compound & symmetry & theory & result \\
\hline
C4H9N7 & P21/m & r2SCAN+rVV10 & carbon 2p occupation number per atom 2.8; centre of gravity of the occupied C 2p states with respect to the top of the valence band -3.91 eV; hydrogen 1s occupation number per atom 0.6; centre of gravity of the occupied H 1s states with respect to the top of the valence band -5.76 eV; nitrogen 2p occupation number per atom 3.5; centre of gravity of the occupied N 2p states with respect to the top of the valence band -3.77 eV \\
orthorhombic U2MnC3 & #71 & r2SCAN & uranium 6d occupation number per atom 2.7; uranium 5f occupation number per atom 2.7; occupied U 5f band center relative to the Fermi level -1.17 eV; manganese 3d occupation number per atom 5.5; occupied Mn 3d band center relative to the Fermi level -2.80 eV; carbon 2p occupation number per atom 3.0 \\
rhombohedral YMg2Zn9 & #166 & r2SCAN & yttrium 4d occupation number per atom 3.0; occupied Y 4d band center relative to the Fermi level -2.45 eV; zinc 3d occupation number per atom 10; occupied Zn 3d band center relative to the Fermi level -7.92 eV \\
rhombohedral Cs4CeAc3Se8 & #166 & r2SCAN+rVV10 & cesium 5p occupation number per atom 6.0; centre of gravity of the occupied Cs 5p states with respect to the top of the valence band -9.15 eV; cerium 5d occupation number per atom 1.6; cerium 4f occupation number per atom 1.2; centre of gravity of the occupied Ce 4f states with respect to the top of the valence band -0.19 eV; actinium 6d occupation number per atom 1.8 \\
tetragonal Zr5NiSb9 & #85 & r2SCAN & antimony 5p occupation number per atom 3.5; occupied Sb 5p band center relative to the Fermi level -3.06 eV \\
Rb2Ag2GeS4 & C2/c & r2SCAN+rVV10 & rubidium 4p occupation number per atom 6.0; centre of gravity of the occupied Rb 4p states with respect to the top of the valence band -10.58 eV; silver 4d occupation number per atom 9.8; centre of gravity of the occupied Ag 4d states with respect to the top of the valence band -3.12 eV; germanium 4s occupation number per atom 1.2; centre of gravity of the occupied Ge 4s states with respect to the top of the valence band -10.01 eV \\
cubic K2NaIrF6 & #225 & r2SCAN & potassium 3p occupation number per atom 6.0; centre of gravity of the occupied K 3p states with respect to the top of the valence band -13.15 eV; iridium 5d occupation number per atom 7.0; centre of gravity of the occupied Ir 5d states with respect to the top of the valence band -1.88 eV; fluorine 2p occupation number per atom 5.7; centre of gravity of the occupied F 2p states with respect to the top of the valence band -4.97 eV \\
orthorhombic SnBi & #44 & r2SCAN+rVV10 & bismuth 6p occupation number per atom 3.1; occupied Bi 6p band center relative to the Fermi level -2.88 eV \\
monoclinic BaMgCoF6 & #15 & r2SCAN+U & barium 5p occupation number per atom 6.0; centre of gravity of the occupied Ba 5p states with respect to the top of the valence band -10.74 eV; cobalt 3d occupation number per atom 7.1; centre of gravity of the occupied Co 3d states with respect to the top of the valence band -2.12 eV; fluorine 2p occupation number per atom 5.8; centre of gravity of the occupied F 2p states with respect to the top of the valence band -3.76 eV \\
SrCa5Au6 & Cmmm & r2SCAN & gold 5d occupation number per atom 9.9; occupied Au 5d band center relative to the Fermi level -4.72 eV \\
tetragonal Cs3Mn2Br2Cl5 & #139 & r2SCAN+U+rVV10 & cesium 5p occupation number per atom 6.0; centre of gravity of the occupied Cs 5p states with respect to the top of the valence band -6.33 eV; manganese 3d occupation number per atom 5.2; centre of gravity of the occupied Mn 3d states with respect to the top of the valence band -2.65 eV; bromine 4p occupation number per atom 5.7; centre of gravity of the occupied Br 4p states with respect to the top of the valence band -0.95 eV \\
orthorhombic TlYbInTe3 & #63 & r2SCAN+rVV10 & indium 5s occupation number per atom 1.1; occupied In 5s band center relative to the Fermi level -7.24 eV; indium 5p occupation number per atom 1.8; tellurium 5s occupation number per atom 1.7; occupied Te 5s band center relative to the Fermi level -11.78 eV; tellurium 5p occupation number per atom 4.4 \\
NiAs-type ZrTe & - & r2SCAN & zirconium 4d occupation number per atom 3.3; occupied Zr 4d band center relative to the Fermi level -2.52 eV; tellurium 5s occupation number per atom 1.6; occupied Te 5s band center relative to the Fermi level -12.71 eV; tellurium 5p occupation number per atom 4.3; occupied Te 5p band center relative to the Fermi level -4.52 eV \\
Ba2CuO2Br & R-3m & r2SCAN+rVV10 & bromine 4p occupation number per atom 5.7; centre of gravity of the occupied Br 4p states with respect to the top of the valence band -3.32 eV \\
monoclinic Bi3PSe3 & #11 & r2SCAN+rVV10 & bismuth 6s occupation number per atom 1.9; centre of gravity of the occupied Bi 6s states with respect to the top of the valence band -10.38 eV; bismuth 6p occupation number per atom 2.4; phosphorus 3p occupation number per atom 3.8; centre of gravity of the occupied P 3p states with respect to the top of the valence band -2.37 eV; selenium 4p occupation number per atom 4.5 \\
Ru3Rh & Pmm2 & r2SCAN & ruthenium 4d occupation number per atom 7.1; occupied Ru 4d band center relative to the Fermi level -3.30 eV; rhodium 4d occupation number per atom 8.1; occupied Rh 4d band center relative to the Fermi level -3.62 eV \\
trigonal BaCaN & #156 & r2SCAN+rVV10 & barium 5p occupation number per atom 5.9; occupied Ba 5p band center relative to the Fermi level -13.84 eV; nitrogen 2p occupation number per atom 4.8; occupied N 2p band center relative to the Fermi level -2.23 eV \\
monoclinic C10H13N3O3 & #4 & r2SCAN+rVV10 & nitrogen 2p occupation number per atom 2.9; centre of gravity of the occupied N 2p states with respect to the top of the valence band -6.37 eV \\
monoclinic Rb2K3NaF6 & #12 & r2SCAN & rubidium 4p occupation number per atom 6.0; centre of gravity of the occupied Rb 4p states with respect to the top of the valence band -7.15 eV; potassium 3p occupation number per atom 6.0; centre of gravity of the occupied K 3p states with respect to the top of the valence band -9.85 eV; fluorine 2p occupation number per atom 5.8; centre of gravity of the occupied F 2p states with respect to the top of the valence band -0.34 eV \\
SrCa2Pd9 & R-3m & r2SCAN & palladium 4d occupation number per atom 9.5; occupied Pd 4d band center relative to the Fermi level -2.53 eV \\
Pb2AcFeO6 & R3 & r2SCAN+U & lead 6s occupation number per atom 1.3; centre of gravity of the occupied Pb 6s states with respect to the top of the valence band -6.76 eV; lead 6p occupation number per atom 0.9; centre of gravity of the occupied Pb 6p states with respect to the top of the valence band -3.50 eV; iron 3d occupation number per atom 5.6; centre of gravity of the occupied Fe 3d states with respect to the top of the valence band -6.05 eV \\
NaAgZn2F6 & C2/c & r2SCAN & silver 4d occupation number per atom 10; centre of gravity of the occupied Ag 4d states with respect to the top of the valence band -0.45 eV; zinc 3d occupation number per atom 9.9; centre of gravity of the occupied Zn 3d states with respect to the top of the valence band -4.15 eV; fluorine 2p occupation number per atom 5.8; centre of gravity of the occupied F 2p states with respect to the top of the valence band -3.53 eV \\
tetragonal MnRuSn4 & #140 & r2SCAN & tin 5p occupation number per atom 2.6; occupied Sn 5p band center relative to the Fermi level -3.88 eV \\
Cu3TiTe2S2 & Cmm2 & r2SCAN & copper 3d occupation number per atom 9.7; occupied Cu 3d band center relative to the Fermi level -2.32 eV; titanium 3d occupation number per atom 2.9; occupied Ti 3d band center relative to the Fermi level -2.25 eV; tellurium 5s occupation number per atom 1.8; occupied Te 5s band center relative to the Fermi level -11.10 eV \\
La8In2Bi & C2/m & r2SCAN & indium 5p occupation number per atom 2.0; occupied In 5p band center relative to the Fermi level -1.34 eV; bismuth 6s occupation number per atom 1.6; occupied Bi 6s band center relative to the Fermi level -10.99 eV; bismuth 6p occupation number per atom 3.5; occupied Bi 6p band center relative to the Fermi level -2.73 eV \\
LaRuPdSi2 & I-4m2 & r2SCAN & palladium 4d occupation number per atom 9.1; occupied Pd 4d band center relative to the Fermi level -4.47 eV; silicon 3p occupation number per atom 2.7; occupied Si 3p band center relative to the Fermi level -3.62 eV \\
tetragonal RbTl2I3 & #139 & r2SCAN+rVV10 & rubidium 4p occupation number per atom 6.0; centre of gravity of the occupied Rb 4p states with respect to the top of the valence band -10.14 eV; thallium 6s occupation number per atom 2.0; centre of gravity of the occupied Tl 6s states with respect to the top of the valence band -4.08 eV; thallium 6p occupation number per atom 0.9; iodine 5p occupation number per atom 5.4 \\
monoclinic Ra2SrPuO6 & #14 & r2SCAN+U & plutonium 6d occupation number per atom 1.7; centre of gravity of the occupied Pu 6d states with respect to the top of the valence band -3.44 eV; plutonium 5f occupation number per atom 4.7; centre of gravity of the occupied Pu 5f states with respect to the top of the valence band -2.09 eV; oxygen 2p occupation number per atom 4.9; centre of gravity of the occupied O 2p states with respect to the top of the valence band -2.36 eV \\
orthorhombic Sr2ScGaSe5 & #36 & r2SCAN+rVV10 & scandium 3d occupation number per atom 1.6; gallium 4s occupation number per atom 1.0; centre of gravity of the occupied Ga 4s states with respect to the top of the valence band -7.18 eV; gallium 4p occupation number per atom 1.8; selenium 4p occupation number per atom 4.9; centre of gravity of the occupied Se 4p states with respect to the top of the valence band -1.91 eV \\
orthorhombic Sr3LaCu4O8 & #26 & r2SCAN+U & lanthanum 5d occupation number per atom 1.2; centre of gravity of the occupied La 5d states with respect to the top of the valence band -3.22 eV; lanthanum 4f occupation number per atom 0.2; centre of gravity of the occupied La 4f states with respect to the top of the valence band -2.26 eV; copper 3d occupation number per atom 9.3; centre of gravity of the occupied Cu 3d states with respect to the top of the valence band -3.56 eV \\
Y5Ga2Si2 & Cmce & r2SCAN & silicon 3p occupation number per atom 3.1; occupied Si 3p band center relative to the Fermi level -2.39 eV \\
triclinic C32H26F10N2O4 & #2 & r2SCAN+rVV10 & carbon 2p occupation number per atom 2.6; centre of gravity of the occupied C 2p states with respect to the top of the valence band -4.97 eV; hydrogen 1s occupation number per atom 0.6; centre of gravity of the occupied H 1s states with respect to the top of the valence band -5.16 eV; oxygen 2p occupation number per atom 4.7; centre of gravity of the occupied O 2p states with respect to the top of the valence band -4.30 eV \\